compound	symmetry	case	functional	electron work function [eV]
Ag$_5$Al$_4$	P-1	(001) slab	r2SCAN meta-GGA	4.44
orthorhombic CaNbO$_3$	-	(012) slab	GGA-PBEsol	3.05
Sc$_2$SbS	Pnma	(101) slab	r2SCAN meta-GGA	3.71
YWC2	Pnma	(103) surface	r2SCAN meta-GGA	3.36
TaPd5	C2/m	(100) surface	r2SCAN meta-GGA	4.52
Ti$_4$Sb$_3$	I-43d	(110) slab	r2SCAN meta-GGA	3.62
NiSn	P6$_3$/mmc	(21-30) slab, without spin polarization	r2SCAN meta-GGA	4.58
MoRu3P2	Pmn21	(010) surface	r2SCAN meta-GGA	4.80
Heusler Co$_2$HfGa	-	(210) slab	r2SCAN meta-GGA	4.00
Au$_7$Hg	Fm-3m	(110) slab	GGA-PBEsol	4.99
Fe$_4$CoAl$_2$	R-3m	(0001) slab	r2SCAN meta-GGA	4.25
LuPdGa	Pnma	(112) slab	r2SCAN meta-GGA	3.95
Nb$_3$Mo	Fm-3m	(210) slab	r2SCAN meta-GGA	3.94
CuSn$_2$As$_3$	Cc	(010) slab	r²SCAN+rVV10	4.71
BaAl4	I4/mmm	(100) surface	r2SCAN meta-GGA	3.42
Ti$_2$Nb$_3$Mo$_4$	I4/mmm	(101) slab	r2SCAN meta-GGA	3.76
Nb$_5$Ge$_3$B	P6$_3$/mcm	(11-22) slab	r2SCAN meta-GGA	4.26
ScTe (scandium monotelluride)	Fm-3m	(100) slab	r²SCAN+rVV10	3.53
Heusler ScPd2In	Fm-3m	(331) surface	r2SCAN meta-GGA	3.76
BaPd$_5$Sn$_3$	Cmcm	(010) slab	r2SCAN meta-GGA	3.68
NbCoRu	Imma	(103) surface	r2SCAN meta-GGA	4.45
ZrZn	Pm-3m	(221) surface	DFT-LDA	3.96
inverse Heusler Fe$_2$CoSi	F-43m	(110) slab	r2SCAN meta-GGA	4.78
Ta$_2$WSn	P4$_2$/mmc	(110) slab	r2SCAN meta-GGA	4.46